Fe<sub>2</sub>Ti<sub>3</sub>Zr in P4/mmm by DFT-r2SCAN → wavelength at the reflectance minimum 410 nm, dip reflectance 51 %
Ir<sub>6</sub>CrV in P-6m2, 193Ir nuclear gamma resonance (NGR) spectrum by DFT-r2SCAN → mean IS (vs. metallic Ir) 0.64 mm/s